Task: estimate the DFT (PBE) result for trigonal CuIn<sub>2</sub>Sn in P3m1.
Answer: density of electronic states g(E) within roughly 0.2 eV on either side of the Fermi level 0.458 states/eV per atom and average v<sub>F</sub> 9.515 10⁵ m/s

Task: estimate the DFT (PBEsol) result for trigonal C<sub>3</sub>Ge<sub>2</sub>PbSi<sub>4</sub> in P3m1 (remark: doubtful).
Answer: density of electronic states g(E) within roughly 0.2 eV on either side of the Fermi level 0.208 states/eV per atom

Task: estimate the DFT (LDA) result for a 2D slab of As<sub>2</sub>Bi<sub>2</sub>SeTe<sub>5</sub>.
Answer: theoretical bandgap 0.59 eV

Q: What does DFT (PBE) give for orthorhombic O<sub>8</sub>TiZr<sub>3</sub> in C222 ((100)-plane biaxial strain: -2.25%, cell clamped out of plane) (remark: doubtful: it includes the strain energy of another functional's geometry)?
A: The strain energy is 31.11 meV atom⁻¹.